Compound	Symmetry	Theory	Remark	Energy of mixing from YTaO4 and YSbO4 in the P2/c structure [meV/atom]
Y2TaSbO8	P2	LDA	doubtful: it includes the strain energy of another functional's geometry	-1.161